Computed values

| Crystal | Symmetry | Theory | Formation energy [eV/atom] |
|---|---|---|---|
| hexagonal AlSe (aluminum monoselenide) | P63/mmc | HSE06+D3 | -0.78 |